Simulation summary

crystal & system & method & remark & ²H quadrupolar coupling constant (C_Q) [MHz] & quadrupolar asymmetry \\
\hline
amorphous GaZnO_x (Ga/Zn = 1/2) & H atom (of a hydroxyl; nearest O at 1.002 and 1.60 Å; its O has Ga at 1.85 Å (which has 4 O), Zn at 2.00 Å (4 O), Zn at 2.32 Å (5 O)) at interstitial H (charge +1; as a hydroxyl; nearest metals Zn at 2.2 Å, Ga at 2.5 Å, Zn at 2.5 Å, Zn at 2.9 Å and Ga at 3.0 Å) & HSE06 on r2SCAN geometries & such values missed their lab check, which had only other elements; a learned potential made the glass & 0.188 & 0.08 \\
amorphous phase of In-Ga-Zn-O with 2:1:3 cation stoichiometry & H atom (neighbours Zn at 1.61 Å (which has 4 O), Zn at 1.96 Å (4 O), In at 2.43 Å (3 O); nearest O at 2.45 and 2.70 Å) at an O vacancy holding one H (charge -1; as H on metal; the missing O was bonded to 2 In, 1 Ga and 1 Zn; nearest metals In at 1.8 Å, In at 2.2 Å, Ga at 2.4 Å, Zn at 2.8 Å and Zn at 3.4 Å) & HSE06 on r2SCAN geometries & such values missed their lab check, which had only other elements; a learned potential made the glass; it may ionize in a larger cell; metals trap two of the electrons, and in HSE06 such forms are almost never as stable as charge +1; includes a lasting rearrangement of the glass & 0.052 & 0.34 \\
amorphous phase of In-Ga-Zn-O with 3:1:1 cation stoichiometry & H atom (neighbours Zn at 1.80 Å (which has 5 O), In at 1.93 Å (4 O); nearest O at 2.59 and 2.71 Å) at an O vacancy holding one H (charge -1; as H on metal; the missing O was bonded to 2 In, 1 Ga and 1 Zn; nearest metals Zn at 2.0 Å, Ga at 2.1 Å, In at 2.3 Å, In at 2.5 Å and In at 3.2 Å) & LAK on r2SCAN geometries & such values missed their lab check, which had only other elements; a learned potential made the glass; it may ionize in a larger cell; metals trap two of the electrons, and in HSE06 such forms are almost never as stable as charge +1 & 0.058 & 0.14 \\
amorphous InZnO_x (In/Zn = 5/1) & H atom (neighbours In at 1.82 Å (which has 4 O), In at 1.94 Å (3 O); nearest O at 2.54 and 2.71 Å) at an O vacancy holding two H (charge 0; as two H on metals; the missing O was bonded to 3 In; nearest metals In at 1.8 Å, In at 2.3 Å, In at 2.4 Å, In at 3.1 Å and In at 3.3 Å) & LAK on r2SCAN geometries & such values missed their lab check, which had only other elements; a learned potential made the glass & 0.072 & 0.14 \\
amorphous phase of In-Ga-Zn-O with 4:1:1 cation stoichiometry & H atom (neighbours In at 1.78 Å (which has 5 O), In at 2.10 Å (4 O); nearest O at 2.66 and 2.69 Å; H at 2.16 Å) at an O vacancy holding two H (charge 0; as two H on metals; the missing O was bonded to 3 In; nearest metals In at 2.1 Å, In at 2.2 Å, In at 2.2 Å, In at 3.0 Å and In at 3.4 Å) & HSE06 on r2SCAN geometries & such values missed their lab check, which had only other elements; a learned potential made the glass & 0.074 & 0.07 \\
amorphous InZnO_x (In/Zn = 2/1) & H atom (of a hydroxyl; nearest O at 0.982 and 1.99 Å; its O has Zn at 2.09 Å (which has 3 O), In at 2.33 Å (6 O), In at 2.35 Å (6 O)) at interstitial H (charge -1; as a hydroxyl; nearest metals Zn at 2.4 Å, Zn at 2.6 Å, In at 2.7 Å, In at 2.8 Å and In at 2.8 Å) & HSE06 on r2SCAN geometries & such values missed their lab check, which had only other elements; a learned potential made the glass; it may ionize in a larger cell; metals trap two of the electrons, and in HSE06 such forms are almost never as stable as charge +1 & 0.245 & 0.03 \\
amorphous InGaZnO$_4$ generated with a cooling rate of 3 K/ps & H atom (of a hydroxyl; nearest O at 0.980 and 2.13 Å; its O has Ga at 1.91 Å (which has 4 O), Ga at 1.93 Å (4 O)) at interstitial H (charge -1; as a hydroxyl; nearest metals Ga at 2.4 Å, Ga at 2.4 Å, Zn at 2.6 Å, Ga at 3.2 Å and Ga at 3.3 Å) & r²SCAN & such values missed their lab check, which had only other elements; a learned potential made the glass; it may ionize in a larger cell; metals trap two of the electrons, and in HSE06 such forms are almost never as stable as charge +1 & 0.256 & 0.10 \\
amorphous In-Ga-Zn oxide (In:Ga:Zn = 1:2:1) & H atom (of a hydroxyl; nearest O at 0.970 and 2.05 Å; its O has Ga at 1.87 Å (which has 4 O), Zn at 2.02 Å (4 O)) at interstitial H (charge +1; as a hydroxyl; nearest metals Ga at 2.5 Å, Zn at 2.5 Å, Zn at 2.6 Å, In at 2.8 Å and Ga at 3.0 Å) & HSE06 on r2SCAN geometries & such values missed their lab check, which had only other elements; a learned potential made the glass & 0.280 & 0.06 \\
amorphous InGaO_x (In/Ga = 2/1) & H atom (of a hydroxyl; nearest O at 0.989 and 1.83 Å; its O has In at 2.20 Å (which has 6 O), In at 2.20 Å (7 O), In at 2.48 Å (6 O)) at interstitial H (charge +1; as a hydroxyl; nearest metals In at 2.5 Å, In at 2.6 Å, Ga at 2.6 Å, In at 3.0 Å and In at 3.3 Å) & HSE06 on r2SCAN geometries & such values missed their lab check, which had only other elements; a learned potential made the glass & 0.227 & 0.03 \\
amorphous phase of In-Ga-Zn-O with 1:4:1 cation stoichiometry & H atom (neighbours Ga at 1.80 Å (which has 4 O), In at 1.92 Å (4 O); nearest O at 2.46 and 2.50 Å) at interstitial H (charge -1; as H on metal; nearest metals Ga at 1.8 Å, In at 1.9 Å, Ga at 2.8 Å, Ga at 3.0 Å and Zn at 3.2 Å) & r²SCAN & such values missed their lab check, which had only other elements; a learned potential made the glass; usually not the lowest form at this charge; the sign means little, as η is near 1 & 0.033 & 0.92 \\
amorphous InGaO_x (In/Ga = 1/2) & H atom (neighbours Ga at 1.63 Å (which has 4 O), Ga at 1.74 Å (4 O); nearest O at 2.28 and 2.47 Å) at an O vacancy holding one H (charge +1; as H on metal; the missing O was bonded to 3 Ga; nearest metals Ga at 1.7 Å, Ga at 1.9 Å, Ga at 2.2 Å, In at 3.2 Å and Ga at 3.7 Å) & r²SCAN & such values missed their lab check, which had only other elements; a learned potential made the glass; includes a lasting rearrangement of the glass & 0.063 & 0.67 \\
amorphous GaZnO_x (Ga/Zn = 5/1) & H atom (neighbours Ga at 1.61 Å (which has 4 O); nearest O at 2.50 and 2.56 Å) at an O vacancy with one H 2.1 Å away (charge -1; as H on metal; the missing O was bonded to 3 Ga; the metals nearest to the vacant site are Ga at 1.5 Å, Ga at 1.6 Å, Ga at 2.1 Å, Ga at 3.2 Å and Zn at 3.3 Å) & HSE06 on r2SCAN geometries & such values missed their lab check, which had only other elements; a learned potential made the glass; metals trap two of the electrons & 0.061 & 0.25 \\